Task: estimate the r2SCAN+rVV10 with HSE06 band edges result for Pb incorporated on the Bi sublattice in rhombohedral Bi2Se2S in R3m (3a site (0, 0, 0.2), most favorable growth conditions for the defect).
Answer: formation energy with the Fermi level at midgap 0.17 eV

Task: estimate the DFT (r2SCAN) result for the (100) surface plane of rutile niobium dioxide (top layer O, then Nb).
Answer: shift of the outer O atoms toward the vacuum, relative to the slab midplane 0.07 Å

Q: What does hybrid DFT (HSE06) give for N on S's site in Ge2SiS4 in P21/c (site 4e at 0.19 0.62 0.71)?
A: The (+1/0) level relative to the valence band maximum is 0.66 eV, the (+1/0) level's depth below the conduction band minimum is 2.39 eV, the (0/−1) level relative to the valence band maximum is 0.76 eV and the (0/−1) level's depth below the conduction band minimum is 2.28 eV.

Task: estimate the DFT (r2SCAN) result for the (001) surface plane of monoclinic La6N3SeS2 in C2/m (top layer half a plane of Se, then La).
Answer: WF 2.75 eV

Task: estimate the DFT (r2SCAN) result for the (10-11) surface plane of rhombohedral Lu4Ba3O9 in R32 (top layer 2 O, then Ba, from the bulk band edges).
Answer: E_vac − E_VBM 4.66 eV

Q: What does hybrid DFT (HSE06) give for the (131) surface plane of monoclinic Mn2Na3SbO6 in C2/m (top layer O, then Na3Mn2SbO4, from the bulk band edges)?
A: The E_vac − E_VBM is 4.58 eV.

Q: What does DFT (r2SCAN) give for the (201) surface plane of orthorhombic Sc4P3S in Cmmm (top layer Sc4P3S, then Sc4P3S)?
A: The surface formation energy is 0.77 J m⁻².

Q: What does DFT (r2SCAN) give for a statistically disordered mixed crystal of InN1−xAsx (x = 0.021) in P63mc?
A: The atomic volume is 15.8 Å³/atom.

Task: estimate the r2SCAN with HSE06 band edges result for Al on Si's site in BaSi4O9 in P321 (site 1a at 0 0 0).
Answer: zero-phonon line energy E_ZPL for capture of an electron by the defect with charge 0 4.85 eV, relaxation energy E_rel (electron capture, initial charge 0) 1.54 eV, average vibrational quantum for electron capture by a centre of charge 0 76 meV, Huang–Rhys factor S (lower bound, electron capture, q = 0) 20.4, configuration-coordinate crossing-point barrier for electron capture by the 0 charge state 1.77 eV and luminescence band maximum for radiative capture of an electron by the defect with charge 0 3.31 eV

Task: estimate the r2SCAN+rVV10 result for the (001) surface plane of stannite-type HgCu2SiTe4 (top layer half a plane of Cu, then 2 Te).
Answer: azimuthally averaged tensile surface stress 0.1 N/m

Task: estimate the PBE0 result for the La–W complex (La_Zr–W_Hf) in monoclinic ordered Hf0.5Zr0.5O2 in Pc (ordered alloy structure) (remark: some electrons of La_Zr–W_Hf(-5) may be the host's own; La_Zr–W_Hf(-5) may not be converged; some electrons of W_Hf(-4) may be the host's own).
Answer: E_b for (La_Zr-W_Hf)⁻⁵ formed from La_Zr⁻¹ + W_Hf⁻⁴ (positive means attraction) -0.20 eV

Task: estimate the DFT (r2SCAN) result for the (111) surface plane of cubic BiNiLa in F-43m (top layer Bi, then Ni, from the bulk band edges).
Answer: EA 4.46 eV